quaternary Heusler MnCoNiSn by PBEsol, quasi-harmonic to first order -> direction-averaged linear CTE at 300 K from PBEsol 10.1 10⁻⁶/K, PBEsol mean coefficient of linear thermal expansion (CLTE) between 300 and 1000 K 10.6 10⁻⁶/K, PBEsol Grüneisen parameter γ at 300 K 1.66, α_V B_T (300 K, PBEsol) 5.04 MPa/K
tetragonal ScCo2B2 (space group I4/mmm) by PBEsol, quasi-harmonic to first order -> direction-averaged linear CTE at 300 K from PBEsol 8.3 10⁻⁶/K, PBEsol mean coefficient of linear thermal expansion (CLTE) between 300 and 1000 K 9.6 10⁻⁶/K, PBEsol Grüneisen parameter γ at 300 K 1.50, α_V B_T (300 K, PBEsol) 4.93 MPa/K
trigonal Mn2Fe3Al4 (space group P-3m1) by PBEsol, quasi-harmonic to first order -> direction-averaged linear CTE at 300 K from PBEsol 17.5 10⁻⁶/K, PBEsol mean coefficient of linear thermal expansion (CLTE) between 300 and 1000 K 19.2 10⁻⁶/K, PBEsol Grüneisen parameter γ at 300 K 2.27, α_V B_T (300 K, PBEsol) 7.13 MPa/K
chalcopyrite copper aluminum disulfide (space group I-42d) by PBEsol, quasi-harmonic to first order -> direction-averaged linear CTE at 300 K from PBEsol 7.0 10⁻⁶/K, PBEsol mean coefficient of linear thermal expansion (CLTE) between 300 and 1000 K 8.0 10⁻⁶/K, PBEsol Grüneisen parameter γ at 300 K 0.938, α_V B_T (300 K, PBEsol) 1.86 MPa/K
rhombohedral cadmium cyanamide (CdCN2) (space group R-3m) by PBEsol, quasi-harmonic to first order -> direction-averaged linear CTE at 300 K from PBEsol 11.2 10⁻⁶/K, PBEsol mean coefficient of linear thermal expansion (CLTE) between 300 and 1000 K 12.1 10⁻⁶/K, PBEsol Grüneisen parameter γ at 300 K 1.33, α_V B_T (300 K, PBEsol) 2.94 MPa/K
cubic Mn3AlC (space group Pm-3m) by PBEsol, quasi-harmonic to first order -> direction-averaged linear CTE at 300 K from PBEsol 8.1 10⁻⁶/K, PBEsol mean coefficient of linear thermal expansion (CLTE) between 300 and 1000 K 9.6 10⁻⁶/K, PBEsol Grüneisen parameter γ at 300 K 1.74, α_V B_T (300 K, PBEsol) 5.53 MPa/K